DFT results

* HCl adsorbed on α-cristobalite SiO2(101) with 4.9 Si-CH3 per nm², coverage 0.61 per nm², intact: ωB97M-V//r2SCAN+rVV10 (remark: not checked against measurements) adsorption energy (negative if bound) -0.30 eV
* Si(OEt)4 adsorbed on bare Co(0001), coverage 0.68 per nm², intact: r2SCAN+rVV10 (remark: this method missed its lab check) adsorption energy (negative if bound) -1.62 eV